Simulation summary

WS₂ (Pa3̄) by revTPSS (remark: doubtful: it includes the strain energy of another functional's geometry) → energy relative to the 2H phase 749.1 meV per atom